{"compound": "monoclinic BeCd2MgTe4", "space_group": "Cm", "method": "HSE06 hybrid DFT", "mean atomic volume [Å3/atom]": 31.4}
{"compound": "tetragonal CoIrPt2Si2", "space_group": "P-4m2", "method": "DFT (PBEsol)", "mean atomic volume [Å3/atom]": 13.5}
{"compound": "orthorhombic ordered PbS0.2Te0.8", "space_group": "Immm", "method": "BLYP", "mean atomic volume [Å3/atom]": 36.7}
{"compound": "monoclinic Rb2S4Sn2Sr", "space_group": "C2/m", "method": "DFT-LDA", "mean atomic volume [Å3/atom]": 27.8}
{"compound": "orthorhombic Ca3MgS4", "space_group": "Cmmm", "method": "DFT (PBEsol)", "mean atomic volume [Å3/atom]": 21.2}
{"compound": "orthorhombic CaIn4Pd", "space_group": "Cmcm", "method": "r2SCAN+D3(BJ)", "mean atomic volume [Å3/atom]": 23.1}
{"compound": "Hf3S4Te2", "space_group": "C2/m", "method": "rev-vdW-DF2", "mean atomic volume [Å3/atom]": 26.3}
{"compound": "tetragonal AgCo5Ti4", "space_group": "P4/mmm", "method": "r2SCAN meta-GGA", "mean atomic volume [Å3/atom]": 13.0}